Simulation summary

MgSn2 [P-62m] by rev-vdW-DF2 (remark: doubtful: it includes the strain energy of another functional's geometry) → formation energy from the elements 0.1 eV per atom
Rb4HI3 [#221] by LDA → formation energy from the elements -1.3 eV per atom
Sc2ZnAl [#51] by LDA (remark: doubtful: it includes the strain energy of another functional's geometry) → formation energy from the elements -0.4 eV per atom
Pb4Cd2Se5S [#12] by LDA (remark: doubtful: it includes the strain energy of another functional's geometry) → formation energy from the elements -0.5 eV per atom
Mg4CdZnO6 [C2/m] by r2SCAN → formation energy from the elements -2.4 eV per atom
BaNiSi2 [R3m] by r2SCAN → formation energy from the elements -0.5 eV per atom
SrCuPtGe2 [#119] by r2SCAN → formation energy from the elements -0.6 eV per atom
chalcopyrite CuGaSe2 [I-42d] by r2SCAN → formation energy from the elements -0.6 eV per atom; vs observed: formation enthalpy -316.6 kJ/mol
Sn2Cd3Se2Te3 [#160] by optB88-vdW (remark: doubtful: it includes the strain energy of another functional's geometry) → formation energy from the elements -0.4 eV per atom
NaLiSe [F-43m] by RPA@r²SCAN → formation energy from the elements -1.3 eV per atom
Rb3ClBr2 [#164] by r2SCAN → formation energy from the elements -2.1 eV per atom
CaTiIr2Ge [#119] by optB88-vdW → formation energy from the elements -0.7 eV per atom
Si3GeS8 [#121] by LDA → formation energy from the elements -0.7 eV per atom
Zr4NiSi [#97] by HSE06 (remark: doubtful: it includes the strain energy of another functional's geometry) → formation energy from the elements -0.5 eV per atom
MoRu4Al3 [P4/mmm] by LDA (remark: doubtful: it includes the strain energy of another functional's geometry) → formation energy from the elements -0.5 eV per atom
CsNbBr6 [#166] by HSE06 → formation energy from the elements -1.3 eV per atom